First-principles data

We ran r²SCAN on Be₂Zn₃S₂Te₃ (space group R3m) and found that its density is 4.837 g/cm³, its mean distance to the nearest neighbour is 2.379 Å, its lattice constant a is 4.000 Å, its lattice constant c is 49.14 Å and its mean distance from the Be site to its 4 nearest neighbours is 2.416 Å.
We ran r2SCAN+SOC on BaZn₂AlSn (space group I4mm) and found that its volume is 24.1 Å³/atom.
We ran OFR2 on Hf3Sc3Ru4Ga2 (space group I4/mmm) and found that its theoretical band gap is 0.00 eV.
We ran r²SCAN on Al₆PAs₄Sb (space group P3m1) and found that its energy of formation is -0.55 eV/atom.
We ran r²SCAN on TaNbMo (space group I4/mmm) and found that its energy of formation is -0.07 eV/atom.
We ran r²SCAN on BaSrZnGe (space group Amm2) and found that its density is 4.634 g/cm³, its mean distance to the nearest neighbour is 2.990 Å, its lattice constant a is 4.476 Å, its lattice constant b is 4.784 Å, its lattice constant c is 12.15 Å and its mean distance from the Zn site to its 2 nearest neighbours is 2.618 Å.
When ScAl₅N₆ (space group P3m1) is calculated with PBEsol, the mean electron mass is 0.97 m_e.
We ran rVV10 on BiSb₃Te₄I₄ (space group P3m1) and found that its theoretical band gap is 0.77 eV.